Simulation summary

| Formula | System | Functional | Smallest-magnitude principal value of the ¹³C hyperfine tensor [MHz] | Intermediate-magnitude principal value of the ¹³C hyperfine tensor [MHz] | Principal ¹³C hyperfine coupling constant of largest magnitude [MHz] | Part of the ¹³C hyperfine constant a_iso due to core-electron spin polarization [MHz] |
|---|---|---|---|---|---|---|
| 4H-SiC | Va_C, 4H polytype, charge -1, spin 1/2, on the quasi-cubic site of C, about Cs symmetry, nucleus: C with 4 Si at 1.88 to 1.89 Å, 4.79 Å from the atom with the most spin, mean of 2 alike | HSE06 hybrid DFT | 5.74 | 5.92 | 9.33 | -1.13 |